crystal, space group, method, remark, Fermi-surface average of vF [10⁵ m/s]
L12 YIn3, -, DFT (LDA), doubtful, 6.479
AgCuIn, P3m1, r2SCAN+rVV10, doubtful, 10.43